First-principles data

compound & symmetry & case & functional & remark & result & observed \\
\hline
Nb$_{2}$Cr$_{3}$Mo & R$\bar{3}$m, No. 166 & -1% (0001) biaxial strain & hybrid DFT (HSE06) & - & frequency of the lowest Γ-point optical mode (negative values denote imaginary frequencies) 162.6 cm-1 & - \\
Mg5S4Te & I-4 & - & DFT (PBEsol) & - & low-frequency dielectric constant 7.2 & - \\
Rb$_{2}$ThSnS$_{4}$ & P2/m, No. 10 & - & DFT (PBEsol) & - & theoretical band gap E$_{g}$ 1.31 eV & - \\
anatase (titania) & - & - & DFT (r2SCAN) & - & theoretical band gap E$_{g}$ 2.53 eV & band gap 3.2 eV (anatase, bulk) \\
GaBP$_{2}$ & Pmc2$_{1}$, No. 26 & - & PET-OMAD-S (machine-learned potential) & - & ΔE$_{f}$ -0.26 eV/atom & - \\
Ga$_{4}$AsBi$_{3}$ & P$\bar{4}$3m, No. 215 & - & DFT (PBEsol) & - & density of states within about 0.2 eV of the Fermi energy 0.084 states/eV per atom; isotropic shear modulus μ (Hill approximation) 22.84 GPa; Hill Young's modulus E$_{H}$ 58.88 GPa; elastic constant C$_{11}$ 68.39 GPa; elastic constant C$_{12}$ 35.47 GPa; elastic constant C$_{44}$ 28.46 GPa & - \\
ordered GaP$_{0.5}$Sb$_{0.5}$ & R3m, No. 160 & - & HISS & - & atomic volume 24.0 Å³/atom & - \\
LiRbS & P42/mmc & - & hybrid DFT (HSE06) & - & theoretical band gap E$_{g}$ 2.54 eV & - \\
PtAlSi & F-43m & - & DFT (PBEsol) & - & frequency of the lowest Γ-point optical mode (negative values denote imaginary frequencies) 245.6 cm-1 & - \\
CaPbGa$_{2}$O$_{5}$ & Cm, No. 8 & - & DFT (PBEsol) & - & longitudinal sound velocity v$_{l}$ (polycrystalline) 5.397 km/s; isotropic aggregate V$_{S}$ 2.720 km/s; elastic-constant Debye temperature T$_{D}$ 387.8 K & - \\
NbWVC3 & Cm & - & DFT (r2SCAN) & - & atomic volume 10.5 Å³/atom & - \\
ScIn3Se6 & R3 & on the lattice of ScIn3S6 & DFT (PBEsol) & doubtful & low-frequency dielectric constant 20.5 & - \\